{"formula": "a Ge dangling bond (backed by three Si) near the interface of SiO2 on relaxed Si0.75Ge0.25(001)", "case": "0.5 Å into the Si0.75Ge0.25 from interface 2, total charge 0, reaction: Ge• + HF → Ge-F + H", "xc": "HSE06 + transition-state theory with a kT/h prefactor", "remark": "one path at one site in one model; the released atom ends up bonded, not free; not checked against measurements", "log10 of the ZPE-corrected forward rate constant in s⁻¹ at 125 °C": -2.2, "log10 of the ZPE-corrected forward rate constant in s⁻¹ at 400 °C": 4.2}
{"formula": "C3≡Si• dangling bond near the SiO₂/4H-SiC polar-face interfaces, model 3", "case": "0.6 Å into the 4H-SiC from interface 1, the Si face, (0001), of 4H-SiC against SiO2, total charge 0, reaction: Si• + NH3 → Si-NH2 + H", "xc": "r2SCAN + transition-state theory with a kT/h prefactor", "remark": "one path at one site in one model; the bonds that change differ from those named; the released atom ends up bonded, not free; not checked against measurements", "log10 of the ZPE-corrected forward rate constant in s⁻¹ at 125 °C": 7.2, "log10 of the ZPE-corrected forward rate constant in s⁻¹ at 400 °C": 9.8, "log10 kr (s⁻¹, ZPE-corrected, T = 125 °C)": -7.1, "log10 kr (s⁻¹, ZPE-corrected, T = 400 °C)": 1.3}
{"formula": "threefold-coordinated Si atom with one dangling bond and three Si neighbours, near the interface between HfO₂ and Si(001)", "case": "0.6 Å into the Si from interface 1, the upper (001) face of Si against HfO2, total charge 0, reaction: Si-H + HF → Si-F + H2", "xc": "r2SCAN + transition-state theory with a kT/h prefactor", "remark": "one path at one site in one model; not checked against measurements", "log10 of the ZPE-corrected forward rate constant in s⁻¹ at 125 °C": -1.5, "log10 of the ZPE-corrected forward rate constant in s⁻¹ at 400 °C": 4.6, "log10 kr (s⁻¹, ZPE-corrected, T = 125 °C)": -7.8, "log10 kr (s⁻¹, ZPE-corrected, T = 400 °C)": 0.9}
{"formula": "an O vacancy near the interface of SiO2 on Si(001)", "case": "0.1 Å into the Si from interface 1, total charge +1, reaction: Si-H-Si → Si-Si + H on a nearby anion", "xc": "HISS + transition-state theory with a kT/h prefactor", "remark": "one path at one site in one model; more than one step, with one saddle converged; not checked against measurements", "log10 of the ZPE-corrected forward rate constant in s⁻¹ at 125 °C": -6.0, "log10 of the ZPE-corrected forward rate constant in s⁻¹ at 400 °C": 2.0}
{"formula": "O vacancy close to the SiO₂/Al₀.₂₅Ga₀.₇₅N interface for the two polar orientations of Al₀.₂₅Ga₀.₇₅N", "case": "1.1 Å into the amorphous SiO2 from interface 2, the N face, (000-1), of Al0.25Ga0.75N against SiO2, total charge 0, reaction: Si-Si + a free H atom → Si• + H-Si, or a bridge of H", "xc": "LC-ωPBE + transition-state theory with a kT/h prefactor", "remark": "one path at one site in one model; not checked against measurements", "log10 of the ZPE-corrected forward rate constant in s⁻¹ at 125 °C": -0.3, "log10 of the ZPE-corrected forward rate constant in s⁻¹ at 400 °C": 5.3, "log10 kr (s⁻¹, ZPE-corrected, T = 125 °C)": -11.0, "log10 kr (s⁻¹, ZPE-corrected, T = 400 °C)": -1.0}